DFT results

| crystal | symmetry | case | functional | remark | result |
|---|---|---|---|---|---|
| NbMoS3Se | - | sheet | DFT (r2SCAN) | - | calculated largest eigenvalue gap in the neighborhood of the Fermi level 1.131 eV; calculated energy separation between the highest filled and lowest empty states 0.000 eV |
| Au2GaTe3 | #9 | (010) facet, film thickness 6.6 Å | TASK | - | N(E) within ~0.2 eV of EF 0.427 states/eV per atom |
| Ti2AlN | #194 | substitutional rhodium impurity at the aluminum site (RhAl), dopant: Rh, 12.5% | N12 | - | N(E) within ~0.4 eV of EF 0.494 states/eV per atom |
| β-diplatinum silicide | - | substitutional germanium impurity at the silicon site (GeSi) (site 1 of 2), dopant: Ge, 16.7% | BEEF-vdW | - | N(E) within ~0.4 eV of EF 0.227 states/eV per atom |
| Co7NiSiGe3 | #6 | substitutional gallium impurity at the germanium site (GaGe) (site 3 of 3), 1 of 6 replaced | TM | doubtful: it includes the strain energy of another functional's geometry | energy of substitution 0.25 eV |
| Zr4PdAu | #123 | - | DFT-PBEsol | - | stiffness matrix element C33 154.2 GPa; stiffness matrix element C44 72.64 GPa; isotropic Poisson ratio (VRH) 0.336; isotropic aggregate VP 4.646 km s⁻¹; aggregate shear-wave velocity VS 2.308 km s⁻¹; Debye temperature from elastic constants 284.3 K |
| TiNbSi4 | #22 | (110) facet, film thickness 6.2 Å | DFT (r2SCAN) | - | vacuum work function 4.21 eV |
| Sr2Pd4Sn3As | #115 | substitutional silver impurity at the palladium site (AgPd) (site 3 of 3), 1 of 16 replaced | BEEF-vdW | doubtful: it includes the strain energy of another functional's geometry | energy of substitution 0.93 eV |
| YNi2Al3 | #191 | neutral yttrium vacancy defect (VY) (18-fold site), vs. pure elements, 36 atoms/cell | optB88-vdW | doubtful: it includes the strain energy of another functional's geometry | defect formation energy 3.84 eV |
| La2PtPd | #166 | - | PET-MAD-S 1.6 (machine-learned potential) | without LO-TO splitting | top zone-centre optical mode 142 cm-1 |
| A15 niobium-germanium | - | substitutional vanadium impurity at the niobium site, 1 of 24 replaced | r2SCAN+rVV10 | - | N(E) within ~0.4 eV of EF 1.040 states/eV per atom |
| AuCu2Sn3 | P63/mmc | In substituting for Sn (next to 3 Au and 3 Cu), 1 in 18 | BEEF-vdW | - | N(E) within ~0.4 eV of EF 0.361 states/eV per atom |
| α-K3NiO2 | - | neutral nickel vacancy defect (VNi), 24 atoms per supercell | hybrid DFT (HSE06) | doubtful: the run may have ended in a false, metastable or unconverged electronic or spin state | calculated largest eigenvalue gap in the neighborhood of the Fermi level 1.431 eV; calculated energy separation between the highest filled and lowest empty states 0.000 eV; maximum local spin moment 1.203 μ_B |
| BaCaAg2Zn2 | #164 | (11-20) facet, film thickness 4.7 Å | DFT (r2SCAN) | doubtful | N(E) within ~0.2 eV of EF 0.722 states/eV per atom |
| Au2Ag3 | C2/m | - | EAM (force field) | - | min. optical phonon freq. at Γ (imag. as negative) 84.11 cm-1 |
| Hf4C3N | #123 | (110) facet, film thickness 9.2 Å | DFT (r2SCAN) | - | surface energy 1.79 J/m2 |